Task: estimate the r2SCAN+rVV10 result for a single In adatom on monolayer 1T-ZrS2 (remark: may depend on the cell and k-mesh).
Answer: nearest S neighbor distance in the transition-state geometry of the most favorable hop 2.79 Å, transition-state height above the clean surface's topmost atom, for the lowest-barrier hop 2.07 Å, net atomic charge from Bader analysis at the saddle of the easiest hop 0.74 e and Hirshfeld spin moment (absolute value) of the diffusing adatom at the top of the lowest hopping barrier 0.00 μ_B

Q: What does r2SCAN+rVV10 give for an isolated Ag adatom on a 1T-HfS2 monolayer (remark: may depend on the cell and k-mesh)?
A: The shortest distance to an S atom at the most stable adsorption site is 2.56 Å, the h_ad at the global-minimum site (zero at the clean surface's outermost atom) is 1.43 Å, the Bader charge at the lowest-energy site is 0.54 e and the magnitude of the adatom's Hirshfeld magnetic moment (spin only) at the lowest-energy site is 0.00 μ_B.

Task: estimate the r2SCAN+rVV10 result for a single Cu adatom on monolayer 1T-PtS2 (remark: may depend on the cell and k-mesh).
Answer: nearest S neighbor distance in the transition-state geometry of the most favorable hop 2.21 Å, transition-state height above the clean surface's topmost atom, for the lowest-barrier hop 1.29 Å, net atomic charge from Bader analysis at the saddle of the easiest hop 0.52 e and Hirshfeld spin moment (absolute value) of the diffusing adatom at the top of the lowest hopping barrier 0.00 μ_B

Task: estimate the r2SCAN+rVV10 result for an isolated Ti adatom on single-layer WS2.
Answer: nearest S neighbor distance in the transition-state geometry of the most favorable hop 2.46 Å, transition-state height above the clean surface's topmost atom, for the lowest-barrier hop 1.97 Å, net atomic charge from Bader analysis at the saddle of the easiest hop 0.70 e and Hirshfeld spin moment (absolute value) of the diffusing adatom at the top of the lowest hopping barrier 2.93 μ_B